First-principles data

Formula & System & Theory & Shortest bond from adsorbate P to surface Zr [Å] & Largest change in P-H bond length on adsorption [Å] \\
\hline
PH₃ on hydroxylated monoclinic ZrO₂(001) with 7.5 bridging OH per nm² & non-dissociative adsorption, θ = 0.93 nm⁻² & r2SCAN+rVV10 & 2.97 & -0.007 \\